Task: estimate the HSE06 hybrid DFT result for F on O's site next to a vacancy of Ge in rutile GeO2 (P42/mnm) (charge -2, spin 1/2, about Cs symmetry, nucleus: Ge with 6 O at 1.86 to 1.91 Å, 1.91 Å from the atom with the most spin) (remark: the isotropic part lacks core polarization).
Answer: ⁷³Ge hyperfine principal value A_1 (ordered by increasing magnitude) 10.7 MHz, ⁷³Ge A-tensor principal component (second largest in magnitude) 10.9 MHz and largest-magnitude principal value of the ⁷³Ge hyperfine tensor 11.7 MHz

Task: estimate the HSE06 hybrid DFT result for the B_Ge–V_Si pair in zincblende Si0.5Ge0.5 (an ordered alloy, charge 0, spin 1/2, about Cs symmetry, nucleus: Ge with 3 Si at 2.39 to 2.40 Å, with the most spin) (remark: the isotropic part lacks core polarization).
Answer: ⁷³Ge hyperfine principal value A_1 (ordered by increasing magnitude) -133 MHz, ⁷³Ge A-tensor principal component (second largest in magnitude) -134 MHz and largest-magnitude principal value of the ⁷³Ge hyperfine tensor -197 MHz

Task: estimate the HSE06 hybrid DFT result for B on Ge's site next to a vacancy of Ge in diamond-cubic Ge (Fd-3m) (at the measured lattice, charge 0, spin 1/2, about Cs symmetry, nucleus: Ge with 4 Ge at 2.45 to 2.48 Å, 5.95 Å from the atom with the most spin, mean of 2 alike) (remark: sensitive to the k-mesh; rough, as it's sensitive to the k-mesh; the isotropic part lacks core polarization).
Answer: ⁷³Ge hyperfine principal value A_1 (ordered by increasing magnitude) -16.2 MHz, ⁷³Ge A-tensor principal component (second largest in magnitude) -16.5 MHz and largest-magnitude principal value of the ⁷³Ge hyperfine tensor -20.4 MHz